Simulation summary

r2SCAN+U predicts that MnPtGeO6 [No. 163] (300 K) has a lattice contribution to the thermal conductivity along a within one grain of size 100 nm of 9.8 W/(m·K), a κL ∥ b (within one 100 nm grain) of 9.8 W/(m·K) and a grain-interior phonon thermal conductivity parallel to c at 100 nm grain size of 7.9 W/(m·K).

r2SCAN+rVV10 predicts that InS (indium monosulfide) [No. 160] (600 K) has a phonon thermal conductivity of 4.8 W/(m·K), a κL (isotopically pure) of 4.8 W/(m·K), a polycrystalline lattice thermal conductivity (100 nm grain size) of 3.2 W/(m·K), a lattice thermal diffusivity αL of 3.1 mm²/s, a volumetric specific heat at constant volume of 1.54 MJ/(m³ K) and an anharmonic phonon line width in % of frequency (heat-capacity-weighted average) of 1.8.

r2SCAN+U gives SrV3O7 [No. 62] a one-dimensional rms displacement of Sr atoms at 0 K of 0.043 Å, a one-dimensional rms displacement of V atoms at 0 K of 0.039 Å and a one-dimensional rms displacement of O atoms at 0 K of 0.061 Å.

r2SCAN meta-GGA gives Ba3Al(BO3)3 [R-3] a specific heat at constant volume at 298 K of 0.434 J g⁻¹ K⁻¹.